Computed values

When Tl4CdO3 (R-3m) is calculated with DFT-r2SCAN, the cell volume per atom is 21 Å³/atom.